Calculated properties

Crystal  Symmetry  Case  experiment  Theory  Surface energy per unit area [J/m^2]
Cu2ZnSiTe2Se2  C2  (001) slab  -  r2SCAN+rVV10  0.56
Ge-I  -  (211) slab  Ge (Fd-3m): surface energy = 1.06 J/m² ({111} implied)  DFT-LDA  1.23
Pd-Cu-Ga compound Pd12Cu6Ga  R-3  (01-12) slab  -  DFT (r2SCAN)  1.67
Mo9NiSi6  I-42m  (100) surface, no spin  -  DFT (r2SCAN)  2.52
Mg8Hg7Zn16GeS32  P-42m  (101) slab  -  DFT (r2SCAN)  0.43
hexagonal perovskite Ba3MgIr2O9  -  (10-10) slab  -  DFT (r2SCAN)  0.98
L12 TiIr3  Pm-3m  (110) surface  -  DFT (r2SCAN)  3.01
Au2Ge (gold germanide)  Pbcn  (001) slab  -  DFT (r2SCAN)  0.51
BiInTe2 (bismuth indium telluride)  R-3m  (10-14) slab  -  r2SCAN+rVV10  0.36
Fe-Ni compound Fe8Ni  C2/m  (10-1) slab  -  DFT (r2SCAN)  2.68
KTe2F9  P-1  (101) slab  -  r2SCAN+rVV10  0.25
Nd2CoC (neodymium cobalt carbide)  Immm  (001) slab  -  DFT (r2SCAN)  0.63
MgNbN2  P63/mmc  (10-14) surface  -  DFT (r2SCAN)  2.21
Li2CdGeS4  Pmn21  (010) surface  -  r2SCAN+rVV10  0.36
Pd-Tl compound Pd2Tl  Pnma  (013) slab  -  DFT (r2SCAN)  0.95
Zn15SnGe16As8P24  P1  (112) slab  -  DFT (r2SCAN)  0.75